Q: What does DFT (r2SCAN) give for interstitial Br in Ir [Fm-3m] (under 1 bar each of HBr and H2, if no compound forms) (remark: not checked against measurements; the small cell strains the interstitial, raising its energy)?
A: The log10 of the solubility in Br atoms per host atom (100 °C) is -162.4, the log10 of the solubility in Br atoms per host atom (400 °C) is -92.6 and the log10 of the solubility in Br atoms per host atom (800 °C) is -60.2.

Q: What does RPBE on rescaled r2SCAN geometries give for Br$_{\mathrm{i}}$ in cubic wolfram (W) [Im-3m] (in equilibrium with HBr and H$_{2}$ at 1 bar each, compound phases excluded) (remark: not checked against measurements; the small cell strains the interstitial, raising its energy)?
A: The log10 of the solubility in Br atoms per host atom (100 °C) is -162.0, the log10 of the solubility in Br atoms per host atom (400 °C) is -91.9 and the log10 of the solubility in Br atoms per host atom (800 °C) is -59.3.

Task: estimate the r2SCAN+rVV10 on rescaled r2SCAN geometries result for Br$_{\mathrm{i}}$ in tetragonal copper dialuminide (CuAl$_{2}$) [I4/mcm] (in equilibrium with HBr and H$_{2}$ at 1 bar each, compound phases excluded) (remark: not checked against measurements; the small cell strains the interstitial, raising its energy).
Answer: log10 of the solubility in Br atoms per host atom (100 °C) -45.9, log10 of the solubility in Br atoms per host atom (400 °C) -27.9 and log10 of the solubility in Br atoms per host atom (800 °C) -19.5

Q: What does DFT (r2SCAN) give for Br$_{\mathrm{i}}$ in hexagonal elemental ruthenium (Ru) [P6$_{3}$/mmc] (1 bar Br$_{2}$ atmosphere, in the absence of compound formation) (remark: not checked against measurements; the small cell strains the interstitial, raising its energy)?
A: The log10 of the solubility in Br atoms per host atom (100 °C) is -133.8, the log10 of the solubility in Br atoms per host atom (400 °C) is -76.5 and the log10 of the solubility in Br atoms per host atom (800 °C) is -49.9.